Calculated properties

Ag2ZnTiTe4 (I-4); BEEF-vdW; volume per atom 32.5 Å³/atom
Cd2SnPbGe2P2As2 (P1); rVV10; calculated electronic band gap 0.00 eV
Ca2PtNiGe2 (P-4m2); GGA-PBEsol; second-order elastic constant C33 93.28 GPa; second-order elastic constant C44 33.18 GPa; ħω_p (directional average) 4.057 eV; basal-plane Drude plasma energy ħω_p 4.549 eV; c-axis unscreened plasma energy 2.825 eV; direction-averaged ρλ 13.18 10⁻¹⁶ Ω m²
Sr2PtSe (P4/mmm); HSE (remark: doubtful: it includes the strain energy of another functional's geometry); formation energy per atom -1.44 eV per atom
Pt7Ni2 (P-31m), at a pressure of 2.5 GPa; r²SCAN+rVV10; calculated electronic band gap 0.00 eV
ordered Sn0.125Si0.875 (Pmm2); r²SCAN; volume per atom 21.7 Å³/atom
FePdRhGe (F-43m); MS-PBEl; magnetic moment per atom 0.85 Bohr magnetons per atom
Rb4AuBr2Cl (P2/m); GGA-PBEsol (remark: doubtful); electron effective mass 0.61 m_e